First-principles data

## LiPtGa (space group P63/mmc)
r2SCAN results
enthalpy of formation: -0.67 eV atom⁻¹